According to DFT (PBEsol), sinoite (Si2N2O) (+2% [001] uniaxial strain, lateral dimensions fixed) (remark: without LO-TO splitting) has a highest Γ-point phonon frequency of 1057 cm-1.
According to DFT (PBE), the titanium molybdenum silicide TiMoSi2 [Pmc2_1, no. 26] has a density of states within about 0.2 eV of the Fermi energy of 0.770 states/eV per atom.
At the MACE-MPA-0 (machine-learned potential) level, δ-MoN [P6_3mc, no. 186] (-1.5% uniaxial deformation along [0001]) shows an energy relative to the unstrained structure of 4.169 meV per atom and a uniaxial stress (tension positive) of -8.746 GPa.
At the DFT (PBE) level, a sheet of NbTiS4 (remark: without LO-TO splitting) shows a highest Γ-point phonon frequency of 376 cm-1.